Task: estimate the PBE result for RuCoAl2(1 1 0) (P4/mmm) (4.1 Å film).
Answer: work function Φ 4.7 eV

Task: estimate the WC result for WTiO4(1 0 0) (I-4m2) (3.9 Å film).
Answer: surface energy 1.0 J/m²

Task: estimate the r2SCAN+rVV10 result for a 2D form of SbInSe2Te (remark: doubtful).
Answer: ionization energy 4.8 eV

Q: What does PBEsol give for NiCu2 (Immm)?
A: The density of electronic states g(E) within roughly 0.2 eV on either side of the Fermi level is 0.571 states/eV per atom and the Fermi velocity averaged over the Fermi surface is 4.624 10⁵ m/s.

Q: What does PBEsol give for Hg2SSe(11-20) (P3m1) (8.5 Å film)?
A: The surface energy is 0.2 J/m².

Q: What does MACE-MPA-0+D3(BJ) (machine-learned potential) give for AlIn3GaP5 (Pm)?
A: The formation energy is -0.3 eV atom⁻¹.

Task: estimate the r2SCAN+D3(BJ) result for Al7GaTe3Se3S2 (Pm).
Answer: theoretical density 3.717 g/cm3, mean nearest-neighbour distance 2.462 Å, lattice parameter a 6.611 Å, lattice parameter b 3.826 Å, length of lattice vector c 16.65 Å and β angle of the conventional unit cell 90.87 °

Q: What does optB88-vdW give for a (110) film of SiO2 (about 9 Å thick, with Se for the outermost O) (remark: doubtful)?
A: The density of electronic states g(E) within roughly 0.2 eV on either side of the Fermi level is 0.149 states/eV per atom.

Q: What does r²SCAN give for ZrSiTe (P4/nmm) (remark: doubtful: it includes the strain energy of another functional's geometry)?
A: The formation energy is -0.9 eV atom⁻¹.

Task: estimate the PBEsol result for Mg2ZnHgSTe3 (Pmm2).
Answer: theoretical density 5.165 g/cm3, mean nearest-neighbour distance 2.583 Å, lattice parameter a 4.344 Å, lattice parameter b 8.882 Å, length of lattice vector c 6.078 Å and average nearest-neighbor distance around Hg (CN = 4) 2.796 Å

Task: estimate the PBEsol result for Cd_Tl in Cs2InTlH6 (Fm-3m) (1 in 4) (remark: doubtful: the k-mesh, or the interpolation on it, may be too coarse).
Answer: lattice parameter a 8.873 Å, average of the 6 shortest interatomic distances from the doping site 2.138 Å and relative variation of the volume per atom 0.698 %

Task: estimate the HSE06 result for half-Heusler TiPtGe(1 1 0) (8.4 Å film) (remark: doubtful: the step to a band edge, which was taken from another method's bands, may not hold here).
Answer: calculated band gap 0.3 eV

In the lab, GaSb (F-43m) shows a = 6.096 Å (zincblende, 298 K).
Task: estimate the PBE result for gallium antimonide-I.
Answer: lattice parameter a 6.216 Å

Q: What does MACE-MPA-0 (machine-learned potential) give for Sn5Sb (Cm)?
A: The V/N is 28 Å3/atom.

Q: What does PBE give for Pb2Si3C5(1 0 0) (C2) (3.7 Å film)?
A: The mean nearest-neighbour distance is 1.872 Å, the extent of the slab's atomic coordinates along the surface normal is 3.053 Å and the minimum distance between any two atoms is 1.646 Å.

Task: estimate the bond-order (force field) result for ZnCd3Te4 (P-43m).
Answer: V/N 32 Å3/atom

Task: estimate the PBEsol result for La2ScAlO6 (R-3).
Answer: calculated widest band gap in the vicinity of the Fermi level 4.445 eV and calculated gap between the highest occupied and lowest unoccupied levels 4.445 eV

Q: What does rev-vdW-DF2 give for the (100) surface of TaNbN2 (Imm2) (8.9 Å film) (remark: doubtful: it includes the strain energy of another functional's geometry)?
A: The surface energy is 3.4 J/m².

Task: estimate the PBEsol result for a film, in (001) orientation, of tin (about 9 Å thick, with Bi for the outermost Sn).
Answer: calculated band gap 0.0 eV

Q: What does PBEsol give for a neutral C vacancy (next to 3 Al and 3 Zr) in Al4Zr2C5 (R-3m) (44-atom cell, from the pure elements)?
A: The defect formation energy is 0.8 eV.

Task: estimate the PBEsol result for PdNiGeSi(0 1 0) (Pmc21) (11.9 Å film).
Answer: density of electronic states g(E) within roughly 0.2 eV on either side of the Fermi level 0.444 states/eV per atom

Task: estimate the PBEsol result for CoOs5 (R32).
Answer: V/N 13 Å3/atom

Task: estimate the PBE result for the (010) surface of TiSi (Cmmm) (8.3 Å film).
Answer: density of electronic states g(E) within roughly 0.2 eV on either side of the Fermi level 0.838 states/eV per atom

Task: estimate the PBE result for MgCd3 (Pm-3m).
Answer: density of electronic states g(E) within roughly 0.2 eV on either side of the Fermi level 0.369 states/eV per atom and Fermi velocity averaged over the Fermi surface 11.91 10⁵ m/s